Calculations on Be4Sn4P4BiSb3 (P1, #1) with HSE06 yield a mean interatomic distance between antimony and its 2 nearest neighbouring atoms of 2.470 Å.